DFT results

Crystal  Case  Functional  Remark  Fe 4s share of the extra electron's orbital in the relaxed anion [%]  Fe 3d share of the extra electron's orbital in the relaxed anion [%]  Share of the extra electron's orbital in the relaxed anion that lies outside the free atoms' occupied shells [%]  Root-mean-square radius of the extra electron's orbital in the relaxed anion [Å]
gaseous Fe(NO)  name: nitrosyliron  ωB97M-V//ωB97X-D3(BJ)  spin-contaminated  71  23  5  1.9